Calculated properties

[HSE] LaAlSe2 (P2_1/m, No. 11): calculated band gap = 1.3 eV